a-SiO2 after densification, reaction Si-O + HF → Si-F + H-O of one molecule with one Si-O bond, at the bond with the lowest transition state found
functional: rev-vdW-DF2 on r2SCAN+rVV10 geometries
remark: barely checked against measurements; the glass is a bond-switching model; probably about 0.2 eV too low, to judge by coupled cluster on molecules
activation energy relative to the molecule's lowest-energy state next to the bond: 0.61 eV

Si(100)-(2×1), with one H on each dimer atom, etch step (*Si)2(*SiH)SiH + HCl(g) → (*Si)2SiHCl + *SiH2 (HCl breaking the Si-Si dimer bond), 1.18 nm² cell
functional: RPBE//r2SCAN+rVV10
remark: r2SCAN+rVV10 missed its lab check on barriers
energy barrier from the adsorbed state: 1.52 eV
transition state energy with respect to the separated reactants: 1.59 eV
reverse reaction barrier: 2.02 eV
effective activation energy Ea,eff (largest uphill climb from any state to a later one): 1.59 eV

β-Si3N4(0001) with 6.0 NH2 and 6.0 NH per nm², reaction N-SiH3* + NH3 → N-SiH2(NH2)* + H2 (co-reactant's ligand exchange; following N-H* + SiH3(NiPr2) → N-SiH3* + HNiPr2; the grafted Si is bonded to one NH of the surface), 1.50 nm² cell
functional: RPBE//r2SCAN+rVV10
remark: r2SCAN+rVV10 missed its lab check on barriers
energy barrier measured from the adsorbed state: 1.55 eV
ETS relative to separated reactants: 1.57 eV
Ea,rev (from adsorbed products): 1.76 eV

otherwise H-terminated Si(001)-(2×1) with rebonded SB steps, reaction CH3* + H* → CH4(g) (recombinative desorption) at the two atoms of the upper terrace's last dimer (Si-CH3 and Ge-H), 4.73 nm² cell
functional: HSE06-D3(BJ)//r2SCAN+rVV10 with a ωB97M-V cluster correction
remark: r2SCAN+rVV10 missed its lab check on barriers
activation energy barrier (Ea): 2.80 eV
Ea,rev (from adsorbed products): 1.30 eV

Ge(100)-(2×1), with one H on each dimer atom, etch step (*Ge)2(*GeH)GeH + MeOH(g) → (*Ge)2(*GeH)Ge(OCH3) + H2(g) (MeOH replacing H), 1.28 nm² cell
functional: r2SCAN+rVV10
remark: this method missed its lab check on barriers
activation energy Ea with respect to the adsorbed reactant state: 1.66 eV
TS energy relative to isolated reactants: 1.35 eV
Ea,rev (from adsorbed products): 1.60 eV
effective activation energy Ea,eff (largest rise from any state to any subsequent state, desorption included): 1.66 eV